crystal; space group; system; theory; result
AlAsHNa; P63mc; -; PBE0; "calculated smallest valence-to-conduction band gap at the same k-point 4.070 eV; VRH shear modulus G 26.16 GPa; E_VRH 63.94 GPa; C11 104.1 GPa; C12 30.28 GPa; C13 16.79 GPa"
ordered CdSe0.5Te0.5; I-42d; pressurized to 1 GPa; WC; calculated smallest valence-to-conduction band gap at the same k-point 0.541 eV